Q: What does CCSD(T)//PBE0-D3(BJ) give for the gas-phase reaction MoCp(allyl)(CO)2 + NH3 → MoCp(NH2)(CO)2 + propene (remark: not checked against measurements; the barrier from the reactants' complex may be much higher)?
A: The HTS − ΣH(separated reactants) at 298 K, one step is 130.1 kJ mol⁻¹.

Task: estimate the ωB97M-V//PBE0-D3(BJ) in PySCF result for the gas-phase reaction VI4 + H2O → VI3(OH) + HI (remark: not checked against measurements; the barrier from the reactants' complex may be much higher).
Answer: HTS − ΣH(separated reactants) at 298 K, one step 45.4 kJ mol⁻¹

Task: estimate the ωB97M(2)//PBE0-D3(BJ) result for the gas-phase reaction V(NEt2)4 + NH3 → V(NH2)(NEt2)3 + HNEt2 (remark: not checked against measurements; the barrier from the reactants' complex may be much higher).
Answer: HTS − ΣH(separated reactants) at 298 K, one step 69.1 kJ mol⁻¹

Task: estimate the r²SCAN-D4//PBE0-D3(BJ) result for the gas-phase reaction Si(CH3)3(OC(CF3)(CHC(CF3)(O))) → Si(CH3)3(OH) + CF3CCC(CF3)O (remark: the same calculation in ωB97M-V missed its lab check on main-group barriers).
Answer: ΔH‡(298 K), single step 302.4 kJ mol⁻¹

Q: What does r²SCAN-D4//PBE0-D3(BJ) give for the gas-phase reaction GaH2(OEt) → GaH + EtOH (remark: not checked against measurements)?
A: The one-step activation enthalpy at 298 K is 217.4 kJ mol⁻¹.

Q: What does r²SCAN-D4//ωB97M-V give for the gas-phase reaction SiH2Br2 → SiHBr + HBr (remark: not checked against measurements; the saddle lies below the separated products)?
A: The one-step activation enthalpy at 298 K is 249.5 kJ mol⁻¹.

Task: estimate the PW6B95-D3(BJ)//ωB97X-D3(BJ) result for the ligand redistribution SiHCl3(g) + AlH(CH3)2(g) → SiH2Cl2(g) + Al(CH3)2Cl(g) (remark: not checked against measurements).
Answer: singlet TS enthalpy relative to isolated reactants (T = 298 K) -11.2 kJ mol⁻¹

Task: estimate the r²SCAN-D4//PBE0-D3(BJ) result for the gas-phase reaction B(OtBu)3 → B(OH)(OtBu)2 + Me2C=CH2 (remark: not checked against measurements).
Answer: one-step activation enthalpy at 298 K 216.2 kJ mol⁻¹

Q: What does PBE0-D3(BJ) give for the gas-phase reaction V(NiPr2)4 → V(NHiPr)(NiPr2)3 + propene (remark: not checked against measurements)?
A: The one-step activation enthalpy at 298 K is 285.6 kJ mol⁻¹ and the Δ‡S (one step, 298 K, 1 bar) is -4 J/(mol K).

Q: What does r²SCAN-D4//ωB97X-D3(BJ) (ωB97X-V for some structures) give for the gas-phase addition MoOCl4 + CH3OH → Mo(CH3O)(OH)Cl4 (remark: not checked against measurements)?
A: The singlet TS enthalpy relative to isolated reactants (T = 298 K) is 59.7 kJ mol⁻¹.

Q: What does PBE0-D3(BJ) give for the gas-phase reaction Zn(NHMe)2 → ZnH(NHMe) + HN=CH2 (remark: not checked against measurements)?
A: The one-step activation enthalpy at 298 K is 175.6 kJ mol⁻¹ and the Δ‡S (one step, 298 K, 1 bar) is -13 J/(mol K).

Q: What does RPBE//PBE0-D3(BJ) give for the gas-phase reaction SiH3OCH3 → SiHOCH3 + H2 (remark: the same calculation in ωB97M-V missed its lab check on main-group barriers)?
A: The ΔH‡(298 K), single step is 232.7 kJ mol⁻¹.